Simulation summary

wurtzite GaN (space group P6₃mc), iron interstitial (Feᵢ), charge +2, spin 2, about Cs symmetry, nucleus: Ga with 4 N at 1.93 to 1.98 Å, 4.06 Å from the atom with the most spin, mean of 2 alike; r²SCAN on HSE06 geometries; C_Q(⁶⁹Ga) 16.8 MHz; spin density integrated over the atom's Voronoi cell 0.014 electrons